DFT results

ScCoGa intermetallic (No. 189) by r2SCAN meta-GGA → net magnetic moment 0.00 μB per atom
rubidium thorium technetium nitride (RbThTcN<sub>4</sub>) (No. 11) by r2SCAN shifted to the HSE06 gap → onset of direct absorption at 1 per μm 3.12 eV, calculated onset above band gap 0.11 eV, onset of direct absorption at 10 per μm 3.22 eV, direct absorption at 589 nm 0.00 per μm, efficiency of an ideal solar cell 0.5 μm thick by direct absorption 3.1 %
rubidium lead telluride (Rb<sub>2</sub>Pb<sub>2</sub>Te<sub>3</sub>) (No. 15) by r2SCAN+rVV10 → mean Bader basin volume (Rb) 30.8 Å³, mean Bader basin volume (Pb) 31.2 Å³, mean Bader basin volume (Te) 51.7 Å³
bismuth indium sulfide (BiInS<sub>3</sub>) (No. 40) by r2SCAN+rVV10 → electron mass within layers 0.36 m_e, electron density of states mass 0.41 m_e, effective density of conduction states at 300 K 6.5e+18 per cm³, distance to the next conduction band 0.52 eV, hole mass 1.2 m_e, hole mass within layers 1.1 m_e
Ho3Cu3Sb4 (I-43d) by HSE06 hybrid DFT (remark: 4f levels left out) → calculated least direct gap 0.70 eV, calculated band gap with spin-orbit coupling 0.52 eV, calculated least direct gap with spin-orbit coupling 0.62 eV
silver chromium hafnium sulfide (AgCrHfS<sub>4</sub>) (No. 10) by r2SCAN meta-GGA → volume 20.4 Å³ per atom
HgPoI (No. 12) by HSE06 hybrid DFT → calculated band gap 0.75 eV
yttrium zirconium nitride (YZr<sub>4</sub>N<sub>6</sub>) (No. 63) by r2SCAN meta-GGA → elastic constant (C11) 466 GPa, elastic constant (C12) 124 GPa, elastic constant (C13) 118 GPa, elastic constant (C22) 430 GPa, elastic constant (C23) 136 GPa, elastic constant (C33) 320 GPa
YMgIr intermetallic (No. 189) by r2SCAN meta-GGA → plasma frequency 3.14 eV, rms Fermi velocity 4.37 ×10⁵ m/s, resistivity times mean free path 23.7 ×10⁻¹⁶ Ω m², lowest plasma frequency 3.11 eV, highest plasma frequency 3.19 eV, resistivity times mean free path along best axis 23.3 ×10⁻¹⁶ Ω m²
K2VF5·H2O (C2/c) by r2SCAN+U → hole mass (along a) 39 m_e, hole mass (along b) 46 m_e
LuCu<sub>4</sub>Al intermetallic (No. 65) by r2SCAN meta-GGA → electrons per atom (filled shells, Al 3p) 2.8, band centre from the Fermi level (filled shells, Al 3p) -3.31 eV
potassium thallium plutonium bromide (KTlPuBr<sub>6</sub>) (No. 163) by r2SCAN+rVV10 shifted to the HSE06 gap → calculated onset above band gap 0.21 eV, onset of direct absorption at 10 per μm 3.46 eV, direct absorption at 589 nm 8.7 per μm, efficiency of an ideal solar cell 0.5 μm thick by direct absorption 24.4 %